Task: estimate the PBEsol ΔSCF on r2SCAN+rVV10 geometries result for a Ga atom (in C2H6GaO; bonded to O and C, and to 2 O of the surface) of the adsorbed product of the step O-GaEt2* + H2O → O-GaEt(OH)* + C2H6 (earlier: GaEt3 binds at O-H and loses Et as C2H6) on hydroxylated rutile SnO₂(110), 4.7 OH_t and 4.7 OH_b per nm² (areal coverage of 0.78 per square nanometer) (remark: its lab check passed, but had no case like this; its calibration, in a metal, may not carry over; the product may have lower forms).
Answer: core-level Ga 2p3/2 binding energy (from the vacuum level of the adsorbate-free surface, calibrated to one measured line) 1122.49 eV

Task: estimate the PBEsol ΔSCF on r2SCAN+rVV10 geometries result for a surface Ga atom (bonded to 3 N, and to F of the adsorbate; 0.1 Å below the adsorbate-free surface's top heavy atom) beside intact adsorbed BF3 on bare GaN(101̄0) surface (areal coverage of 1.01 per square nanometer) (remark: its lab check passed, but had no case like this; partly dissociated, with a bond stretched by over 18%; its calibration, in a metal, may not carry over).
Answer: core-level Ga 2p3/2 binding energy (from the vacuum level of the adsorbate-free surface, calibrated to one measured line) 1121.93 eV

Task: estimate the PBEsol ΔSCF on r2SCAN+rVV10 geometries result for a Ga atom (in ClGa; bonded to Cl) of reacted GaCl3 (split into ClGa (on Ti) and 2 × Cl (on Ti)) on bare TiN(100) surface (areal coverage of 0.86 per square nanometer) (remark: its lab check passed, but had no case like this; its calibration, in a metal, may not carry over; other products may be lower).
Answer: core-level Ga 2p3/2 binding energy (from the Fermi level, calibrated to one measured line) 1117.71 eV

Q: What does r2SCAN ΔSCF on r2SCAN+rVV10 geometries give for a Ga atom (in Cl3Ga; bonded to 3 Cl, and to Ge of the surface) of reacted GaCl3 (inserted into a surface Ge-Si bond) on (2×1)-reconstructed Si₀.₅Ge₀.₅(100) with each dimer atom capped by a single H (areal coverage of 0.82 per square nanometer) (remark: its lab check passed, but had no case like this; one random arrangement of the alloy; its calibration, in a metal, may not carry over; other products may be lower)?
A: The core-level Ga 2p3/2 binding energy (from the vacuum level of the adsorbate-free surface, calibrated to one measured line) is 1122.45 eV.

Task: estimate the PBEsol ΔSCF on r2SCAN+rVV10 geometries result for a Ga atom (bonded to 3 C, and to N of the surface) of intact adsorbed GaMe3 on Si₃N₄(101̄0) (β phase, NH₂: 4.5 nm⁻², NH: 4.5 nm⁻²) (areal coverage of 0.76 per square nanometer) (remark: its lab check passed, but had no case like this; its calibration, in a metal, may not carry over).
Answer: core-level Ga 2p3/2 binding energy (from the vacuum level of the adsorbate-free surface, calibrated to one measured line) 1120.30 eV

Q: What does r2SCAN ΔSCF on r2SCAN+rVV10 geometries give for a Ga atom (in C2H6Ga; bonded to 2 C, and to F and O of the surface) of reacted GaMe3 (split into C2H6Ga (on F and O) and CH3 (on Zn)) on ZnO(101̄0) (wurtzite), fluorinated, 11.9 F per square nanometre (areal coverage of 0.75 per square nanometer) (remark: its lab check passed, but had no case like this; the surface is metastable, as it has a lower form; its calibration, in a metal, may not carry over; other products may be lower)?
A: The core-level Ga 2p3/2 binding energy (from the vacuum level of the adsorbate-free surface, calibrated to one measured line) is 1123.56 eV.

Q: What does HSE06 ΔSCF on r2SCAN+rVV10 geometries give for a surface Ga atom (bonded to 4 O; 0.1 Å below the adsorbate-free surface's top heavy atom; one of 2 alike) beside reacted SiHMe3 (split into C3H9Si (on O) and H (on Ga)) on β-Ga₂O₃ (010) surface without adsorbates (areal coverage of 0.73 per square nanometer) (remark: its lab check passed, but had no case like this; the surface is metastable, as it has a lower form; its calibration, in a metal, may not carry over; other products may be lower)?
A: The core-level Ga 2p3/2 binding energy (from the vacuum level of the adsorbate-free surface, calibrated to one measured line) is 1123.27 eV.

Q: What does HSE06 ΔSCF on r2SCAN+rVV10 geometries give for a surface Ga atom (bonded to 3 As, and to I of the adsorbate; 0.2 Å below the adsorbate-free surface's top heavy atom) beside reacted SiH2I2 (split into H2ISi (on As) and I (on Ga)) on bare GaAs(110) (coverage 0.74 per nm²) (remark: its lab check passed, but had no case like this; its calibration, in a metal, may not carry over; other products may be lower)?
A: The core-level Ga 2p3/2 binding energy (from the vacuum level of the adsorbate-free surface, calibrated to one measured line) is 1122.04 eV.